Calculated properties

compound  space group  method  V/N [Å³ per atom]
Mn3Al2O6  Cm  PBE+U  11.5